First-principles data

DFT (PBEsol) predicts that a zinc-for-aluminum substitution in A15 Mo3Al (1 in 8) has a density of states within about 0.4 eV of the Fermi level of 0.423 states/eV per atom. hybrid DFT (HSE06) gives tetragonal SrLaRh2N2 (space group #115) a density of states within about 0.4 eV of the Fermi level of 0.290 states/eV per atom. mBEEF gives Cu2Pd4AuSn (space group Amm2) a density of states within about 0.4 eV of the Fermi level of 0.349 states/eV per atom. HISS predicts that a neutral gallium-on-selenium antisite in tetragonal BaCu2GaSe4 (space group #121) (32-atom cell) has a density of states within about 0.4 eV of the Fermi level of 0.200 states/eV per atom. rVV10 gives monoclinic zirconium triselenide (space group #11) a density of states within about 0.4 eV of the Fermi level of 0.118 states/eV per atom. DFT (PBEsol) gives cubic copper germanide (space group #221) a density of states within about 0.4 eV of the Fermi level of 0.330 states/eV per atom. HSE12s predicts that Ga substituting for Co (12-fold site) in Co4Al5Si (space group P-1) (1 in 12) has a density of states within about 0.4 eV of the Fermi level of 0.332 states/eV per atom. DFT (PBEsol) gives orthorhombic Zr3Pt2PdAlIn2 (space group #38) a density of states within about 0.4 eV of the Fermi level of 0.427 states/eV per atom, a shear modulus (Hill average) of 66.54 GPa, a Young's modulus (Hill average) of 174.0 GPa, a highest zone-centre vibration of the computed cell of 317.9 cm⁻¹, a Poisson's ratio (Hill average) of 0.308 and a longitudinal speed of sound in a polycrystal of 4.835 km/s.